DFT results

DFT (r2SCAN) predicts that YNb2Fe2 (space group I4/mmm) (remark: The state that began with all its spins parallel has lost its moments, and lies 37 meV per spin above this order in r2SCAN, which is far less than parallel spins do in the model. So its spins don't follow the model, and none of these values can be relied on) has a Curie–Weiss temperature of -475 K.

DFT (r2SCAN) predicts that ThCrB4 (space group Pbam) has a Curie–Weiss temperature of 327 K.

DFT (r2SCAN) gives Ba5Ru2O9Br2 (space group P63/mmc) (remark: The state that began with all its spins parallel has moments of quite other sizes, and lies 304 meV per spin above this order in r2SCAN, which is far more than in the model. So its spins don't follow the model, and none of these values can be relied on) a Curie–Weiss temperature of -103 K.

DFT (r2SCAN) gives CuICl2 (space group P-1) a Curie–Weiss temperature of 7.2 K.